First-principles data

Task: estimate the PBEsol on HSE06 geometries result for a Hf atom occupying a Zr lattice site next to a Ge atom occupying a Zr lattice site in monoclinic ZrO2 (charge -1, spin 1/2, about C1 symmetry, nucleus: O with 3 Zr at 2.08 to 2.19 Å, 2.57 Å from the atom with the most spin) (remark: this charge is never the stable one).
Answer: ¹⁷O Fermi contact term -26.7 MHz, A_dip(¹⁷O) (A∥ = A_iso + 2A_dip) -4.65 MHz, C_Q(¹⁷O) -1.27 MHz and site spin magnetisation (Voronoi-cell integration) 0.042 electrons

Task: estimate the LAK on r²SCAN geometries result for an O atom (bonded to 2 Ga and 1 Zn; 2.66 Å from the defect) at an O vacancy holding one H (charge +1; as H on metal; the missing O was bonded to 2 Ga and 2 Zn; nearest metals Ga at 2.2 Å, Zn at 2.4 Å, Ga at 2.4 Å, Zn at 2.6 Å and Ga at 3.5 Å) in amorphous Ga-Zn oxide (Ga:Zn = 2:1) (remark: such values missed their lab check; a learned potential made the glass).
Answer: nuclear quadrupole coupling constant C_Q of ¹⁷O 5.22 MHz

Task: estimate the DD-PBE0 on HSE06 geometries result for a W atom occupying an In lattice site next to a Mg atom occupying a Zn lattice site in ZnGaInO4 (No. 10) (Ga and Zn ordered in rows, charge +1, spin 1, on the In site with 6 O at a mean 2.19 Å, about C1 symmetry, nucleus: In with 6 O at 2.14 to 2.23 Å, 3.34 Å from the atom with the most spin) (remark: sensitive to the k-mesh).
Answer: e²Qq/h of ¹¹⁵In 154 MHz and site spin magnetisation (Voronoi-cell integration) 0.017 electrons

Task: estimate the HSE06 hybrid DFT result for a Tc atom occupying a Ga lattice site in wurtzite GaN (No. 186) (charge +2, spin 1, about C3v symmetry, nucleus: Tc with 4 N at 1.90 to 1.92 Å, part of the defect and with the most spin) (remark: transition-metal guests' couplings missed their lab check; the orbital term is left out, and may be large).
Answer: smallest-magnitude principal value of the ⁹⁹Tc hyperfine tensor -234 MHz, intermediate-magnitude principal value of the ⁹⁹Tc hyperfine tensor -266 MHz, largest-magnitude principal value of the ⁹⁹Tc hyperfine tensor -266 MHz and core-polarization correction to a_iso(⁹⁹Tc) -71.5 MHz

Q: What does transition-state theory with Eckart tunneling on r²SCAN-D4//ωB97X-D3(BJ) give for the gas-phase reaction HfCp2Cl2 + cyclo[NHSiH2NHSiH2] → Hf(NHSiH2NHSiH2(cyclo[CHCHCHCHCH]))CpCl2 (second reactant: a molecular model of a silazane ring of two Si; surface modeled: silicon nitride) (remark: not checked against measurements; another of the model's groups binds in the highest saddle, which may lie too low; a structure keeps a stray imaginary mode; part of the path wasn't followed, so the barrier may be higher)?
A: The log₁₀ of the rate coefficient in cm³ molecule⁻¹ s⁻¹ at 100 °C in the high-pressure limit is -26.4, the log₁₀ of the rate coefficient in cm³ molecule⁻¹ s⁻¹ at 200 °C in the high-pressure limit is -24.3, the log₁₀ of the rate coefficient in cm³ molecule⁻¹ s⁻¹ at 300 °C in the high-pressure limit is -22.9 and the log₁₀ of the rate coefficient in cm³ molecule⁻¹ s⁻¹ at 400 °C in the high-pressure limit is -21.9.

Task: estimate the HSE06 ΔSCF on r²SCAN+rVV10 geometries result for a C atom (bonded to 2 H, C and Ga; C-C 1.53 Å, C-Ga 1.99 Å; one of 2 alike) of intact adsorbed GaEt3 on clean GaAs(110) (surface coverage 0.74 nm⁻²) (remark: its lab check passed, but had no case like this; at best metastable, as a reacted form is lower).
Answer: C 1s binding energy (referenced to the vacuum level of the adsorbate-free surface, calibrated to one measured line) 288.23 eV

Q: What does HSE06 hybrid DFT give for Si on Hf's site next to Si on Hf's site in HfO2 (Pca21) (charge -1, spin 1/2, about C1 symmetry, nucleus: O with 1 Si at 1.67 Å and 2 Hf at 2.05 to 2.24 Å, 1.67 Å from the atom with the most spin) (remark: this charge is never the stable one; the electron may be partly the host's own; the sign means little, as η is near 1)?
A: The C_Q(¹⁷O) is 3.61 MHz and the η_Q is 0.94.

Task: estimate the optB88-vdW//rev-vdW-DF2 result for SiHBr2* → SiHBr* + Br* on Si-terminated HfSi(210) (b < c < a) (remark: not checked against measurements).
Answer: ΔE_rxn (species adsorbed separately) -0.27 eV

Task: estimate the BEEF-vdW on rev-vdW-DF2 geometries result for an ordered monolayer of the phosphonic acid C8H19O3P (R-PO(OH)2 → RPO3H* + H*, R = octyl, H* on a surface anion) on bare tetragonal SrTiO3(001), SrO-ended (remark: this kind of calculation missed its lab check; at one density or more, protons moved, so the layer isn't quite the equation's product; at one density or more, includes a rearrangement of the surface).
Answer: surface density that minimises the energy per adsorbed molecule (2.2, 3.3 and 4.95 compared) 2.20 molecules/nm²

Task: estimate the r²SCAN+rVV10 result for a Sr atom occupying an Al lattice site in AlIn3As4 (No. 215) (alloy with an ordered atomic arrangement).
Answer: unpaired electron count at charge 0 1 and unpaired electron count at charge -1 0.0

Task: estimate the optB88-vdW//rev-vdW-DF2 result for the Mo(NH2)I4(a) + H(a) → Mo(NH2)I3(a) + HI(a) step on a β-Mo2N(001) slab with both Mo and N in the terminating layer (remark: this method puts whole depositions too far uphill; close to its periodic image, so may depend on the cell's size; the program warned about an electronic state).
Answer: ΔE_rxn (species adsorbed separately) 1.10 eV

Task: estimate the HSE06 hybrid DFT result for Pd on Si's site in beta-Si3N4 (P63/m) (charge -1, spin 3/2, about Cs symmetry, nucleus: N with 2 Si at 1.66 to 1.67 Å and 1 Pd at 2.01 Å, 2.01 Å from the atom with the most spin, mean of 2 alike) (remark: the ground state is unsure).
Answer: integrated p spin density inside the atomic PAW sphere 0.160 electrons

Task: estimate the r2SCAN meta-GGA result for a Ga atom (with a share of the trapped electrons; neighbours O at 1.92, 1.92 and 1.92 Å; H at 1.83 Å; nearest metal Ga at 2.45 Å; 1.28 Å from the defect) at an O vacancy holding one H (charge -1; as H on metal; the missing O was bonded to 1 In and 2 Ga; nearest metals Ga at 1.3 Å, Ga at 1.8 Å, In at 2.4 Å, Ga at 3.1 Å and Ga at 3.6 Å) in amorphous indium gallium oxide with an atomic In:Ga ratio of 1:5 (remark: such values missed their lab check; a learned potential made the glass; the structure isn't a minimum in HSE06; it may ionize in a larger cell; metals trap two of the electrons, and in HSE06 such forms are almost never as stable as charge +1; the sign means little, as η is near 1).
Answer: quadrupole interaction constant C_Q of the ⁷¹Ga nucleus 13.4 MHz and asymmetry parameter η of the electric field gradient tensor 0.99

Task: estimate the r²SCAN molecular dynamics result for one impact of a neutral 25 eV Ar atom on clean Al(100) (θ_i = 0° from the normal, aim point 0.1 Å off the topmost Al, impact parameter b = 0.10 Å (top Al) and 1.90 Å (Al, 2.1 Å deep), T_slab = 0 K, depth = 0 at the topmost host atom, positive downward) (remark: one trajectory, not a mean).
Answer: ΔPE at 311.4 fs 5.35 eV

Task: estimate the DFT (PBEsol) result for Ti diffusion in the Cu bulk (remark: the same calculation in r2SCAN missed its lab check).
Answer: activation energy for diffusion (including any defect formation energy) 1.97 eV

Q: What does optB88-vdW//rev-vdW-DF2 give for the reaction Rh(C2H4)2(Cp)* → Rh(C2H4)(Cp)* + C2H4* on Rh(111) precovered with 5.1 O per nm² (1.57 nm² cell) (remark: the same calculation in rev-vdW-DF2 missed its lab check on clean surfaces' barriers; only an estimate, as no saddle converged)?
A: The transition-state energy relative to the adsorbed reactant is 1.46 eV and the ΔE_TS relative to the clean surface (gas-phase reference for both) is -0.15 eV.

Q: What does HISS give for a K atom occupying an Al lattice site in w-AlN (net magnetization 0 μB (q = 0), 1 μB (q = -1)) (remark: the spin is unsure; may be a broken-symmetry spin state; such values missed their lab check)?
A: The emission linewidth at 0 K for electron capture by the 0 charge state is 0.55 eV and the PL FWHM (0 K, hole capture, initial charge -1) is 0.55 eV.

Task: estimate the r2SCAN meta-GGA result for an O atom (bonded to 1 Ga and 3 Zn; 3.29 Å from the defect) at an O vacancy holding one H (charge -1; as H on metal; the missing O was bonded to 2 Ga and 1 Zn; nearest metals Zn at 1.8 Å, Ga at 1.9 Å, Ga at 2.1 Å, Zn at 2.7 Å and Ga at 3.4 Å) in amorphous gallium zinc oxide with an atomic Ga:Zn ratio of 1:2 (remark: not checked against measurements; a learned potential made the glass; metals trap two of the electrons, and in HSE06 such forms are almost never as stable as charge +1; without the cell's charged background, about 0.2 eV higher per unit of positive charge; with the core hole its sign may differ).
Answer: O 1s binding energy shift without final-state effects, relative to the O average in the defect-free film 0.36 eV and initial-state ΔBE(O 1s) vs. the same atom without the defect -0.31 eV

Q: What does LAK on r²SCAN geometries give for an H atom (neighbours Zn at 1.70 Å (which has 3 O), In at 1.91 Å (5 O), In at 2.18 Å (5 O); nearest O at 2.41 and 2.47 Å) at interstitial H (charge -1; as H on metal; nearest metals Zn at 1.7 Å, In at 1.9 Å, In at 2.2 Å, In at 2.8 Å and In at 3.2 Å) in non-crystalline In–Ga–Zn oxide with [In]:[Ga]:[Zn] = 3:1:2 (remark: such values missed their lab check, which had only other elements; a learned potential made the glass; usually not the lowest form at this charge)?
A: The quadrupolar coupling C_Q(²H) is -0.039 MHz and the asymmetry parameter η of the electric field gradient tensor is 0.81.

Q: What does RPBE at r²SCAN's lattice give for La on Hf's site next to P on Si's site in HfSiO4 (I41/amd) (charge -2, C1 symmetry, atom: the defect's P, with 3 O and 1 Si as neighbours)?
A: The highest single-atom vibrational wavenumber with all other atoms frozen is 725 1/cm.

Task: estimate the transition-state theory on r²SCAN+rVV10 result for one H2O molecule in amorphous-phase Nb2O5 (at one cell's bottleneck, in a ring of 8 Nb and 8 O atoms, centred 2.13 Å from the nearest atom of the undisturbed glass, closest contact H to O 1.68 Å) (remark: not checked against measurements; a learned potential made the glass; may hold only below about 10^-8 Pa; for the intact gas, which may also react with the glass; the energy may include a settling of the glass; a lower path may be missing; uncertain by an order of magnitude or more; a real film may be far more permeable).
Answer: log₁₀[P/(mol m⁻¹ s⁻¹ Pa⁻¹)] (that cell, dilute gas, 25 °C) -17.7

Task: estimate the PBEsol on HSE06 geometries result for a Zr atom occupying a Si lattice site next to a B atom occupying a Si lattice site in alpha-quartz SiO2 (No. 154) (charge 0, spin 1/2, about C1 symmetry, nucleus: Si with 4 O at 1.60 to 1.62 Å, 3.32 Å from the atom with the most spin) (remark: the isotropic part lacks core polarization).
Answer: ²⁹Si isotropic hyperfine coupling constant 0.99 MHz and ²⁹Si anisotropic hyperfine parameter b (with A∥ = a + 2b) -0.31 MHz

Q: What does LAK on r²SCAN geometries give for an O atom (bonded to 3 In; 3.31 Å from the defect) at interstitial H (charge -1; as a hydroxyl; nearest metals In at 2.5 Å, In at 2.6 Å, In at 2.7 Å, In at 2.9 Å and In at 3.0 Å) in In2O3 with an amorphous structure (remark: such values missed their lab check; a learned potential made the glass; it may ionize in a larger cell; metals trap two of the electrons, and in HSE06 such forms are almost never as stable as charge +1)?
A: The nuclear quadrupole coupling constant C_Q of ¹⁷O is 3.58 MHz.

Q: What does r2SCAN meta-GGA give for h-BN-like bulk AlN (layers kept flat) with 4.17% cation-site Si and 4.17% anion-site C substitution (cell and ions relaxed to zero stress, single Al46Si2C2N46 SQS cell) (remark: not checked against measurements)?
A: The lattice parameter a is 3.287 angstrom and the lattice constant c is 4.161 angstrom.

Task: estimate the rev-vdW-DF2//r²SCAN+rVV10 result for La2O3(0001) (hexagonal), starting from the bare surface, with 1.7 O per square nanometre exchanged for 2 F apiece (surface unit cell of 1.20 nm²).
Answer: shift of the vacuum level from the unmodified surface, relative to the potential deep in the slab 0.21 eV

Q: What does DD-PBE0 on HSE06 geometries give for a N atom occupying an O lattice site next to a F atom occupying an O lattice site in ZrHfO4 (No. 7) (polar orthorhombic phase, Hf and Zr in alternating (001) planes, charge state +1, S = 1/2, at the O site with 1 Hf and 2 Zr neighbours (mean 2.11 Å) and the O site with 2 Hf and 1 Zr neighbours (mean 2.11 Å), approximate C1 symmetry) (remark: this charge is never the stable one)?
A: The total spin population on the F atoms is 0.00 electrons, the total spin population on the Hf atoms is -0.01 electrons, the total spin population on the N atoms is 0.83 electrons, the total spin population on the O atoms is 0.18 electrons and the total spin population on the Zr atoms is -0.01 electrons.

Task: estimate the rev-vdW-DF2 result for the bond-breaking step Si(CH3)2(CHCH2)* → Si(CH3)(CHCH2)* + CH3* on the Al/Cu-terminated (101) slab of θ-CuAl2 (remark: not checked against measurements; the surface itself rearranges).
Answer: ΔE_rxn (species adsorbed separately) 0.37 eV

Q: What does RPBE//r²SCAN+rVV10 give for a neutral S atom on Si's site in strained Si(001)-2x1:H (−1.5% in-plane, negative for compression) (surface cell area 2.29 nm²) (remark: r2SCAN+rVV10 missed its lab check; includes a rearrangement of the surface)?
A: The segregation energy from the ninth to the top atomic layer, negative if favourable is -0.46 eV and the ΔE_seg (L9 → L3, sub-dimer-row site), <0 favourable is -0.40 eV.

Task: estimate the r²SCAN + Kubo-Greenwood on PBEsol geometries result for amorphous solid Ti54Al36C10 (quenched from the liquid, stationary atoms) (remark: this method missed its lab check on glasses; some light atoms bonded to each other; a learned potential made the glass).
Answer: electrical resistivity in the T → 0 limit 211 μΩ·cm

Q: What does LAK on r²SCAN geometries give for ZnTe:Cu (F-43m, N_Cu = 5.6×10²⁰ cm⁻³, 3.12% of Zn sites) (without spin-orbit coupling, r2SCAN+rVV10 cell size and shape kept as before doping, periodically spaced neutral dopants) (remark: the same calculation in HSE06 missed its lab check)?
A: The doping-induced increase in optical bandgap is 0.147 eV, the hole optical mass is 0.577 mₑ and the ħω_p is 1.15 eV.

Q: What does rev-vdW-DF2//r²SCAN+rVV10 give for the reaction H2 → H* + H* (dissociative adsorption) on rutile-phase TiO2(110) without adsorbates (surface cell area 1.15 nm²) (remark: r2SCAN+rVV10 missed its lab check on barriers; sensitive to the slab's thickness)?
A: The forward reaction barrier from the adsorbed state is 0.83 eV, the transition-state energy relative to the separated reactants is 0.68 eV and the ΔE‡_overall, largest rise from any state to a subsequent one is 0.83 eV.

Q: What does ωB97X-D3(BJ) give for the transition state for the protolysis reaction Al(CH3)2Cl + (CH3)3CNH2 → Al((CH3)3CNH)(CH3)Cl + CH4 in the gas phase (singlet reaction channel)?
A: The length of the forming H–C bond is 1.41 angstrom and the BO_Mayer(H–C) of the forming bond is 0.46.